Computed values

Q: What does BEEF-vdW on rev-vdW-DF2 geometries give for an ordered monolayer of the sulfonic acid C8H18O3S (R-SO3H → RSO3* + H*, R = octyl, H* on a surface anion) on unpassivated (101̄0) face of wurtzite ZnO (3.98 molecules/nm², 2 per cell) (remark: this kind of calculation missed its lab check; such changes were mostly too negative)?
A: The change in work function on coating (the step in the vacuum level, with no band bending) is 0.03 eV.

Q: What does rev-vdW-DF2 give for an ordered monolayer of the amine C18H39N (R-NH2 → RNH2*, R = octadecyl) on bare WC(0001), ending in W (4.55 molecules/nm², 1 per cell) (remark: this kind of calculation missed its lab check; such changes were mostly too negative)?
A: The change in work function on coating is -2.82 eV.

Q: What does rev-vdW-DF2 give for an ordered monolayer of the thiol C4H10S (R-SH → RS* + H*, R = butyl, H* on a surface anion) on ZrO₂(001) (monoclinic, clean surface) (3.73 molecules/nm², 1 per cell) (remark: this kind of calculation missed its lab check; such changes were mostly too negative; the surface may rebuild to a lower form)?
A: The change in work function on coating (the step in the vacuum level, with no band bending) is -0.45 eV.

Task: estimate the r²SCAN+rVV10 on rev-vdW-DF2 geometries result for an ordered monolayer of the alkene C13H26O (Ge-H* + R-CH=CH2 → Ge-CH2CH2R*, R = 11-hydroxyundecyl) on (2×1)-reconstructed Ge(100) surface with each dimer atom capped by a single H (3.13 molecules/nm², 1 per cell) (remark: this kind of calculation missed its lab check; such changes were mostly too negative).
Answer: change in work function on coating (the step in the vacuum level, with no band bending) -0.23 eV